DFT results

At the rev-vdW-DF2 on r2SCAN+rVV10 geometries level, one triplet O2 molecule in amorphous SiO_x (x = 1.75) in a supercell of composition Si40O70 (lowest-energy site in one cell, centered 3.19 Å from the nearest atom of the pristine glass, shortest O–O contact 3.10 Å) (remark: not checked against measurements; the glass is a bond-switching model; the search can miss sites where the gas takes an electron or reacts) shows a solution energy (from the free gas, negative if bound) of -0.29 eV. At the harmonic transition-state theory on rev-vdW-DF2 level, the decomposition of SiH3CH3* to CH3* + SiH3* on Si-covered Ru/Si-terminated RuSi(110) (CsCl structure type) at 14.4 Si/nm² (simulation cell of 0.97 nm² in the surface plane) (remark: this method missed its lab check on clean surfaces' barriers) shows a log10 of the forward rate constant in s⁻¹ (200 °C) of -9.5, a log10 of the forward rate constant in s⁻¹ (300 °C) of -5.8, a log10 of the forward rate constant in s⁻¹ (400 °C) of -3.3 and a log10 of the reaction probability per collision from the gas (300 °C) of -18.2. At the transition-state theory on rev-vdW-DF2 with r2SCAN+rVV10's prefactor level, Pd single adatom on anatase TiO2 (101), no adsorbates (remark: the same calculation in r2SCAN+rVV10 missed its lab check on barriers) shows a rate per path of hopping in the second easiest direction (25 °C) of 270000 s⁻¹, a rate per path of hopping in the second easiest direction (100 °C) of 9e+06 s⁻¹, a rate per path of hopping in the second easiest direction (250 °C) of 4.8e+08 s⁻¹ and a rate per path of hopping in the second easiest direction (400 °C) of 4.3e+09 s⁻¹. According to PBEsol on HSE06 geometries, a substitutional Cd impurity at the In site (Cd(In)) in bixbyite diindium trioxide in Ia-3 (charge 0, spin 1/2, on the In site with 6 O at a mean 2.19 Å, about C2 symmetry, nucleus: In with 6 O at 2.13 to 2.23 Å, 2.22 Å from the atom with the most spin, mean of 2 alike) (remark: the isotropic part lacks core polarization) has an isotropic ¹¹⁵In hyperfine coupling a of -39.3 MHz and an axial ¹¹⁵In hyperfine coupling b (A∥ = a + 2b) of 0.80 MHz. According to r2SCAN+rVV10, an N atom (bonded to 2 C and Sn, and to Hf of the surface; one of 2 alike) of intact adsorbed Sn(NMe2)4 on bare (-111) surface of monoclinic HfO2 (surface concentration Γ = 0.76 nm⁻²) has a bond length N-C of 1.47 Å, a bond length N-Sn of 2.16 Å, a bond length N-Hf (to the surface) of 2.28 Å and a height above the adsorbate-free surface's top heavy atom of 1.4 Å. At the LAK on r2SCAN geometries level, an O atom (bonded to 2 In and 2 Zn; 2.80 Å from the defect) at an O vacancy holding one H (charge +1; as H on metal; the missing O was bonded to 3 In and 1 Zn; nearest metals In at 2.2 Å, In at 2.5 Å, Zn at 2.5 Å, In at 2.5 Å and In at 3.0 Å) in amorphous phase of In-Ga-Zn-O with 1:3:6 cation stoichiometry (remark: such values missed their lab check; a learned potential made the glass) shows a quadrupole coupling C_Q of ¹⁷O of 2.70 MHz. According to r²SCAN, S on As's site next to Si on As's site in zinc-blende GaAs in F-43m (charge 0, atom: Ga with 1 Si at 2.37 Å, 2 As at 2.46 Å and 1 S at 2.54 Å, 2.4 Å from the defect) has a Bader charge of Ga (ground state) of 0.54 e and a change in the Bader charge of Ga (from the perfect crystal) of -0.13 e. According to r2SCAN ΔSCF on r2SCAN+rVV10 geometries, a C atom (in C13H17HfO; bonded to 3 C and Hf; one of 2 alike) of reacted Hf(MeCp)2Me(OMe) (split into C13H17ClHfO (with Cl from the slab, with no bond to the surface) and CH3 (on Si)) on Si(100)-(2×1), with one Cl on each dimer atom (coverage 0.42 per nm²) (remark: its lab check passed, but had no case like this; other products may be lower) has a core-level C 1s binding energy (from the vacuum level of the adsorbate-free surface, calibrated to one measured line) of 289.49 eV. At the HSE level, a Ti–F defect pair (Ti(Si)–F(C)) in 4H-carborundum (4H polytype, charge 0, spin 1/2, on the hexagonal site of Si and the quasi-cubic site of C, about Cs symmetry, nucleus: Ti with 3 C at 1.99 to 2.08 Å and 1 F at 2.02 Å, part of the defect and with the most spin) (remark: transition-metal guests' couplings missed their lab check; much of the isotropic part may be the PAW potential's error; the orbital term is left out, and may be large) shows an isotropic ⁴⁷Ti hyperfine coupling a of 13.1 MHz. At the one-shot HSE06 on r2SCAN+rVV10 orbitals and geometries level, a free-standing (100) slab of polar orthorhombic (Pca21) HfO2 with 6 cation layers (c-polar, clean 1×2 slab cell, 1 Ce substituting Hf per 51 Å² cell, dopants in the top cation layer) (remark: not checked against measurements; includes a lasting rearrangement of the host; the k-mesh can miss a band edge) shows an ionisation energy (face near the dopants) of 8.06 eV, an ionisation energy (far face) of 8.44 eV, an electron affinity (face near the dopants) of 3.45 eV, an electron affinity (far face) of 3.83 eV and a calculated band gap (counting any surface states) of 4.6 eV. At the HISS level, an O vacancy with added 2 H near the interface of La-doped HfO2/SiO2 on Si(001) (0.2 Å into the amorphous HfO2 from interface 2, the first interface of SiO2 with HfO2) (remark: one site in one model; not checked against measurements) shows a binding energy (positive if bound) relative to 2 free H atoms (charge +1 before and after) of 4.35 eV and a binding energy (positive if bound) relative to 2 free H atoms (charge 0 before and after) of 5.44 eV. At the r2SCAN + defect scattering theory level, one added atom of scandium in Al2Sc in Fd-3m (in an Al site, the original Al pushed off it) (remark: not checked against measurements; less reliable, as a host atom has left its site) shows a residual resistivity in the dilute limit of 47.1 μΩ cm per at.%. According to PW6B95-D3(BJ)//ωB97X-D3(BJ), the gas-phase silylation Ir(Me-amd)(CO)2 + Si2H6 → Ir(SiH3)(CO)2 + SiH3N(C(CH3)(NCH3))(CH3) (Me-amd: N,N'-dimethylacetamidinate) (remark: not checked against measurements) has a transition-state enthalpy at 298 K (relative to the separated reactants, singlet path, step 1 of 2) of 36.5 kJ/mol. At the rev-vdW-DF2 level, an ordered monolayer of the carboxylic acid C19H38O2 (R-COOH → RCOO* + H*, R = octadecyl, H* on a surface anion) on bare AlN(10-10) (2.59 molecules per nm², 2 per cell) (remark: this kind of calculation missed its lab check; such changes were mostly too negative) shows a change in work function on coating (the step in the vacuum level, with no band bending) of -1.43 eV. At the RPBE//r2SCAN+rVV10 level, the reaction HCl(g) → HCl(surface, split or whole) on Ge(110):H with one H on every top-layer Ge atom, after uptake of 1.5 HCl per nm² (lateral cell area of 1.36 nm²) (remark: r2SCAN+rVV10 missed its lab check on metals; a rebuilt layer, which a real surface needn't reach) shows a mean reaction energy (from zero up to this coverage) of 0.08 eV and a mean reaction energy (from 0.7 per nm² up to this coverage) of -0.07 eV. According to rev-vdW-DF2, CNH2(a) → CNH(a) + H(a) on the Al-terminated (100) face of NiAl has a N-H distance in the transition state (breaking bond) of 1.50 Å, a magnitude of the transition state's imaginary frequency (rigid slab) of 1249 cm-1, a net Bader charge on the adsorbate in the transition state of -2.39 e and a zero-point correction to the forward barrier of -0.19 eV. At the r2SCAN+rVV10//rev-vdW-DF2 level, the reaction H2* → 2 H* on Al-terminated γ-TiAl(110) precovered with 8.8 H per nm² (simulation cell of 1.37 nm² in the surface plane) (remark: not checked against measurements; the slab's lower magnetic state isn't used) shows a reaction energy (each species adsorbed separately) of -0.41 eV. According to detailed balance with unit sticking on r2SCAN+rVV10//rev-vdW-DF2, CH2CHCCH* on Ir(100) (remark: the same calculation in rev-vdW-DF2 missed its lab check on binding energies) has a log10 of the desorption rate constant in s⁻¹ (200 °C) of -33.4, a log10 of the desorption rate constant in s⁻¹ (300 °C) of -24.2 and a log10 of the desorption rate constant in s⁻¹ (400 °C) of -17.7. At the r2SCAN with half a core hole level, an O atom (of a hydroxyl; neighbours Zn at 2.01 Å (which has 4 O), Zn at 2.01 Å (5 O), Zn at 2.04 Å (4 O); H at 0.971 Å; 0.97 Å from the defect) at interstitial H (charge +1; as a hydroxyl; nearest metals Zn at 2.2 Å, Zn at 2.3 Å, Zn at 2.5 Å, Zn at 2.7 Å and Zn at 2.7 Å) in In-Zn-O in the amorphous phase (In:Zn at. ratio 1:3) (broadening width 1 eV, energies corrected to reproduce the experimental peak in ZnO) (remark: not checked against measurements; a learned potential made the glass) shows a peak cross-section of the O K-edge absorption (1st of 4 peaks) of 0.96 Mb, a peak cross-section of the O K-edge absorption (2nd of 4 peaks) of 1.11 Mb, a peak cross-section of the O K-edge absorption (3rd of 4 peaks) of 1.14 Mb and a peak cross-section of the O K-edge absorption (4th of 4 peaks) of 0.63 Mb. According to harmonic transition-state theory on optB88-vdW//rev-vdW-DF2, the Ni2Al3(10-11) surface reaction AlH3(N(CH3)3) → AlH3 + N(CH3)3 (Al termination, all species adsorbed) (remark: the same calculation in rev-vdW-DF2 missed its lab check on barriers; the barrier may be too low, as DFT didn't follow the whole path) has a log10 of the forward rate constant in s⁻¹ (200 °C) of 3.5, a log10 of the forward rate constant in s⁻¹ (300 °C) of 5.3, a log10 of the forward rate constant in s⁻¹ (400 °C) of 6.6, a log10 of the backward rate constant in s⁻¹ (300 °C, per site at unit coverages) of 4.9 and a log10 of the reaction probability per collision from the gas (300 °C) of 0.0. At the r2SCAN on HSE06 geometries level, a N–N defect pair (N(O)–N(O)) in indium gallium zinc oxide in P2/m (Ga and Zn ordered in rows, charge +2, spin 1, on the O site with 2 Ga and 2 Zn at a mean 1.99 Å and the O site with 3 In and 1 Zn at a mean 2.12 Å, about C1 symmetry, nucleus: O with 2 Ga at 1.85 to 2.13 Å and 2 Zn at 2.03 to 2.04 Å, 4.04 Å from the atom with the most spin) (remark: the ground state is unsure; in a test radical the isotropic part was over 25% off the all-electron value) shows an isotropic ¹⁷O hyperfine coupling a of -4.25 MHz and an axial ¹⁷O hyperfine coupling b (A∥ = a + 2b) of -0.99 MHz. At the rev-vdW-DF2 level, SiCl2/Si-covered δ-Ni2Si(100) (b < a < c, Ni-terminated, 13.4 Si/nm²) (simulation cell of 1.05 nm² in the surface plane) (remark: this method missed its lab check on clean surfaces; the surface itself rearranges; the layer rearranges into a higher form than its reference, and a lower one may exist) shows an adsorption energy (negative if bound) of -2.41 eV and a change in adsorption energy from the clean surface (positive if weaker) of 0.29 eV. At the HSE06 on r2SCAN geometries level, an O atom (bonded to 2 In and 1 Ga at 1.88 to 2.13 Å) in In-Ga-O in the amorphous phase (In:Ga at. ratio 3:1) (defect-free quenched configuration #8) (remark: such values missed their lab check; a learned potential made the glass) shows a quadrupole coupling C_Q of ¹⁷O of 3.68 MHz. According to HSE, near-interface O vacancy in Al2SiO5/GaN(0001) (2.5 Å into a-Al2SiO5 from interface 2, N-face GaN(000-1)/a-Al2SiO5, site bonded to 1 Al and 1 Si) (remark: one site in one model; this method missed its lab check) has an isotropic Al-27 hyperfine coupling of the atom with the most spin (charge state +1) of 528.0 MHz.